Simulation summary

perovskite SrTiO3 with 1 Hf for Ti in 4 formula units, (001) film at +1% biaxial strain, space group P1, pseudocubic axes a ≤ b
functional: DFT (LDA)
remark: the same calculation in PBEsol on the r2SCAN+rVV10 structure missed its lab check; for one orientation of the dopants
clamped-ion permittivity ε∞,a: 5.52
high-frequency dielectric constant along b: 5.51
ε∞ along c: 5.59

r-TiO2 (rutile phase), (100) film at -1% biaxial strain, space group Pnnm, the ideal rutile cell's axes
functional: DFT-PBEsol
remark: the same calculation in PBEsol on the r2SCAN+rVV10 structure missed its lab check; its symmetry isn't settled
clamped-ion permittivity ε∞,a: 7.36
high-frequency dielectric constant along b: 7.20
ε∞ along c: 8.82

perovskite BaZrO3, (110) film at 0% biaxial strain, space group C2/m, pseudocubic axes a ≤ b
functional: DFT (LDA)
remark: the same calculation in PBEsol on the r2SCAN+rVV10 structure missed its lab check; its symmetry isn't settled
clamped-ion permittivity ε∞,a: 4.91
high-frequency dielectric constant along b: 4.97
ε∞ along c: 4.91

rutile TiO2 with 1 Ti replaced by Mg and 2 by Ta in a supercell of 8 formula units, stress-free orthorhombic cell (Imm2), most stable ordering examined, axes of the rutile prototype with a ≤ b
functional: DFT (LDA)
remark: the same calculation in PBEsol on the r2SCAN+rVV10 structure missed its lab check
clamped-ion permittivity ε∞,a: 6.41
high-frequency dielectric constant along b: 6.41
ε∞ along c: 7.22

r-TiO2 (rutile phase), (111) film strained 25% of the way to the lattice of RuO2, space group Imma, the ideal rutile cell's axes a ≤ b
functional: DFT-PBEsol
remark: the same calculation in PBEsol on the r2SCAN+rVV10 structure missed its lab check
clamped-ion permittivity ε∞,a: 7.29
high-frequency dielectric constant along b: 7.29
ε∞ along c: 8.75

rutile TiO2 with 2 Ti replaced by Pb and 2 oxygen vacancies in a supercell of 8 formula units, lowest in energy of the arrangements tried, relaxed to σij = 0, Cm space group, indexed on the ideal rutile cell with a ≤ b
functional: DFT (LDA)
remark: the same calculation in PBEsol on the r2SCAN+rVV10 structure missed its lab check; the rutile cell is probably only metastable; the rutile cell is partly reconstructed
clamped-ion permittivity ε∞,a: 7.15
high-frequency dielectric constant along b: 7.15
ε∞ along c: 7.11

oxygen-deficient La-doped rutile TiO2 (2 Ti-site La and 1 O vacancy in 8 f.u.), (001) film, +2% biaxial misfit strain, most stable of the configurations tested, P1 phase, ideal rutile frame with a ≤ b
functional: PBEsol on r²SCAN+rVV10 geometries
remark: this method missed its lab check; the rutile cell is partly reconstructed
clamped-ion permittivity ε∞,a: 4.93
high-frequency dielectric constant along b: 5.05
ε∞ along c: 5.48

rutile TiO2 with 2 Ti replaced by Al and 2 by Ta in a supercell of 8 formula units, lowest arrangement found, stress-free, space group Imma, the ideal rutile cell's axes a ≤ b
functional: DFT-PBEsol
remark: the same calculation in PBEsol on the r2SCAN+rVV10 structure missed its lab check
clamped-ion permittivity ε∞,a: 5.68
high-frequency dielectric constant along b: 5.68
ε∞ along c: 6.71

perovskite SrZrO3, (001) film at -2% biaxial strain, space group P21/m, pseudocubic axes a ≤ b
functional: DFT-PBEsol
remark: the same calculation in PBEsol on the r2SCAN+rVV10 structure missed its lab check
clamped-ion permittivity ε∞,a: 4.67
high-frequency dielectric constant along b: 4.65
ε∞ along c: 4.70

periodic (111) heterostructure of alternating SrTiO3 and SrZrO3 perovskite layers, 2 and 2 cation planes in turn, stress-free, space group Pc, pseudocubic axes a ≤ b ≤ c
functional: DFT (LDA)
remark: the same calculation in PBEsol on the r2SCAN+rVV10 structure missed its lab check
clamped-ion permittivity ε∞,a: 5.38
high-frequency dielectric constant along b: 5.40
ε∞ along c: 5.40

perovskite (SrHfO3)_8 containing 4 substitutional Ca at Sr positions, single SQS, zero stress, space group Pm, pseudocubic axes a ≤ b ≤ c
functional: DFT-PBEsol
remark: the same calculation in PBEsol on the r2SCAN+rVV10 structure missed its lab check
clamped-ion permittivity ε∞,a: 4.41
high-frequency dielectric constant along b: 4.44
ε∞ along c: 4.48

anatase TiO2/GeO2 (001) superlattice, alternating 2 and 2 cation layers, stress-free, space group P21/m, axes of the ideal anatase cell with a ≤ b
functional: DFT-PBEsol
remark: the same calculation in PBEsol on the r2SCAN+rVV10 structure missed its lab check
clamped-ion permittivity ε∞,a: 5.37
high-frequency dielectric constant along b: 5.37
ε∞ along c: 5.17